DFT results

r2SCAN+rVV10 predicts that the reaction O-H* + GaMe3 → O-GaMe2* + CH4 (first ligand exchange) on OH-covered a-InGaZnO4 with 6.9 OH sites per nm² (1.16 nm² cell) (remark: one patch of a glass that a learned potential made) has a TS bond length of the new H-C bond of 1.35 Å, a TS bond length of the new Ga-O bond of 2.98 Å, a TS bond length of the scissile O-H bond of 1.29 Å, a TS bond length of the scissile Ga-C bond of 2.22 Å and a TS imaginary frequency (lower bound) of 1038 cm^-1. r2SCAN+rVV10 gives the reaction Ga-O-H* + GaMe3 → Ga-O-GaMe2* + CH4 (next cycle's ligand exchange; following O-H* + GaMe3 → O-GaMe2* + CH4 and then O-GaMe2* + H2O → O-GaMe(OH)* + CH4 and then O-GaMe(OH)* + H2O → O-Ga(OH)2* + CH4; the grafted Ga is bonded to one O and one OH of the surface) on low-cristobalite SiO2(101) carrying 4.9 single (Q³) SiOH groups per 100 Å² (1.63 nm² cell) (remark: the starting surface has a lower form) a TS bond length of the new H-C bond of 1.45 Å, a TS bond length of the new Ga-O bond of 2.06 Å, a TS bond length of the scissile O-H bond of 1.21 Å, a TS bond length of the scissile Ga-C bond of 2.19 Å and a TS imaginary frequency (lower bound) of 1185 cm^-1.